Q: What does r2SCAN+rVV10 give for a free-standing (110) film of 12 cation layers cut from anatase (I41/amd) TiO2 (with 1 HF taken up on each face per 25 Å² cell) (remark: not checked against measurements)?
A: The mean Bader charge of the cations in cation layer 1, counted inward from the surface and averaged over the two faces is 2.34 e, the mean Bader charge of the cations in cation layer 2, counted inward from the surface and averaged over the two faces is 2.33 e, the mean Bader charge of the cations in cation layer 3, counted inward from the surface and averaged over the two faces is 2.36 e, the mean Bader charge of the cations in cation layer 4, counted inward from the surface and averaged over the two faces is 2.35 e, the mean Bader charge of the cations in cation layer 5, counted inward from the surface and averaged over the two faces is 2.36 e and the mean Bader charge of the cations in cation layer 6, counted inward from the surface and averaged over the two faces is 2.36 e.